Computed values

a-InGaZnO4 cooled at a rate of 270 × 10¹² K/s, O atom (bonded to 2 In, 1 Ga and 1 Zn at 1.89 to 2.29 Å), undefected host, quenched structure no. 3 by LAK on r²SCAN geometries (remark: such values missed their lab check; a learned potential made the glass; the sign means little, as η is near 1) => ¹⁷O NMR quadrupolar coupling parameter C_Q 2.15 MHz